Computed values

Crystal; Space group; Case; Theory; Remark; Isotropic ⁹¹Zr HFCC [MHz]
monoclinic ZrO2; P21/c; Cl on O's site next to Mg on Zr's site, charge -2, spin 1/2, on the O site with 3 Zr at a mean 2.09 Å, about C1 symmetry, nucleus: Zr with 7 O at 2.07 to 2.27 Å, 3.18 Å from the atom with the most spin; PBEsol on HSE06 geometries; "hardly checked against measurements for such a metal; much of the isotropic part may be the PAW potential's error; the isotropic part is numerically unsure by about 3 MHz; the orbital term is left out, and may be large; the isotropic part lacks core polarization"; 22.6
ZrSiO4; I41/amd; La on Zr's site next to a vacancy of O, charge 0, spin 1/2, about Cs symmetry, nucleus: Zr with 8 O at 2.10 to 2.28 Å, 3.64 Å from the atom with the most spin; r²SCAN on HSE06 geometries; "this charge is never the stable one; the isotropic part is numerically unsure by about 3 MHz; the isotropic part lacks core polarization; in a test radical the isotropic part was over 25% off the all-electron value"; -15.1
HfZrO4; Pc; F on O's site next to Ta on Hf's site, polar orthorhombic phase, Hf and Zr in alternate (001) planes, charge -1, spin 1/2, on the O site with 2 Hf and 2 Zr at a mean 2.19 Å, about C1 symmetry, nucleus: Zr with 7 O at 2.04 to 2.31 Å, 3.17 Å from the atom with the most spin; PBEsol on HSE06 geometries; "hardly checked against measurements for such a metal; this charge is never the stable one; the isotropic part is numerically unsure by about 3 MHz; the isotropic part lacks core polarization"; 14.6
ferroelectric orthorhombic hafnium(IV) oxide; -; Zr_Hf-Y_Hf pair, charge +1, spin 1, about C1 symmetry, nucleus: Zr with 7 O at 2.03 to 2.26 Å, part of the defect, 4.37 Å from the atom with the most spin; DD-PBE0 on HSE06 geometries; "the isotropic part is numerically unsure by about 3 MHz; the electron may be partly the host's own; the isotropic part lacks core polarization"; -0.06
aluminium nitride; -; Zr_Al-Zr_Al pair, charge -1, spin 1/2, about Cs symmetry, nucleus: Zr with 5 N at 2.11 to 2.62 Å, part of the defect and with the most spin; HSE06; "hardly checked against measurements for such a metal; much of the isotropic part may be the PAW potential's error; the isotropic part is numerically unsure by about 3 MHz; the orbital term is left out, and may be large; the isotropic part lacks core polarization"; 15.8
α-Al2O3; R-3c; Ca on Al's site next to Zr on Al's site, charge -1, spin 1/2, about C3 symmetry, nucleus: Zr with 6 O at 2.07 to 2.14 Å, part of the defect and with the most spin; r²SCAN on HSE06 geometries; "hardly checked against measurements for such a metal; much of the isotropic part may be the PAW potential's error; the isotropic part is numerically unsure by about 3 MHz; the orbital term is left out, and may be large; the isotropic part lacks core polarization; in a test radical the isotropic part was over 25% off the all-electron value"; 56.8
α-quartz silicon(IV) oxide; -; Zr_Si-S_O pair, charge +3, spin 1/2, about C1 symmetry, nucleus: Zr with 6 O at 1.88 to 2.63 Å, part of the defect, 3.82 Å from the atom with the most spin; DD-PBE0 on HSE06 geometries; "the isotropic part is numerically unsure by about 3 MHz; the isotropic part lacks core polarization"; 0.74